{"formula": "SnGe2C3", "sg": "Cm", "xc": "revPBE", "remark": "doubtful: it includes the strain energy of another functional's geometry", "formation energy [eV/atom]": 0.56}